Computed values

Compound  Symmetry  Theory  Mobility with 10¹⁹ electrons per cm³ at 600 K by AMSET [cm²/(V s)]
Cu2AgSnP7  P2_1  AMSET without the carriers' screening of phonons (r²SCAN's bands fitted to HSE06's, with spin-orbit coupling)  131
GeSiSe3  C2/m  AMSET without the carriers' screening of phonons (r²SCAN's bands fitted to HSE06's, with spin-orbit coupling)  33
ordered In0.5Ga0.5Te  Pm  AMSET without the carriers' screening of phonons (r²SCAN's bands fitted to HSE06's, with spin-orbit coupling)  92
Pb7Bi4Se13  C2/m  AMSET without the carriers' screening of phonons (r²SCAN's bands fitted to HSE06's, with spin-orbit coupling)  64